First-principles data

- tetragonal InCu3 [I4/mmm, No. 139], (100) slab, 7.6 Å thick film: BEEF-vdW (remark: doubtful: it includes the strain energy of another functional's geometry) specific surface energy 1.1 J/m²
- tetragonal NiK3O2 [P41212, No. 92], Co substituting for Ni, site fraction 1/4: DFT-PBEsol calculated highest occupied to lowest unoccupied eigenvalue gap 0.000 eV
- tetragonal RuHf2Ge2 [P4/mbm, No. 127]: DFT-r2SCAN formation energy per atom -0.7 eV per atom
- orthorhombic SnNa2I4 [Cmmm, No. 65]: DFT-HSE06 volume 39 Å^3/atom
- MoRh3Zn2 [P4/mmm]: BEEF-vdW D(E) averaged from about 0.2 eV below to about 0.2 eV above EF 0.640 states/eV per atom
- orthorhombic Al9NbTi2 [Immm, No. 71], (001) slab, 17.2 Å thick film: DFT-HSE06 work function 4.4 eV
- orthorhombic CaCs2I3Cl [Immm, No. 71]: WC volume 44 Å^3/atom
- LaCu4P3 [P4/mmm], O substituting for P (4-fold site), 1 in 12: DFT-PBEsol ΔE_sub -0.4 eV
- tetragonal PtRuTa2 [I4/mmm, No. 139], (100) slab, 4.0 Å thick film: DFT-PBEsol specific surface energy 2.9 J/m²
- tetragonal In3Ag2 [P4/mbm, No. 127]: PET-OMat-S (machine-learned potential) formation energy per atom 0.0 eV per atom
- tetragonal HgBeGeSe4 [I-4, No. 82]: HISS calculated largest energy gap near the Fermi level 2.082 eV, calculated highest occupied to lowest unoccupied eigenvalue gap 2.082 eV
- hexagonal CuCoRu2 [P-6m2, No. 187], (11-20) slab, 5.2 Å thick film: DFT-HSE06 calculated electronic band gap 0.0 eV